r2SCAN on HSE06 geometries run on wurtzite GaN (P63mc), Mn on Ga's site next to Sn on Ga's site, charge 0, spin 5/2, about C1 symmetry finished: total spin-up minus spin-down population of the Ga atoms = 0.12 electrons, total spin-up minus spin-down population of the Mn atoms = 4.47 electrons, total spin-up minus spin-down population of the N atoms = 0.40 electrons, total spin-up minus spin-down population of the Sn atoms = 0.01 electrons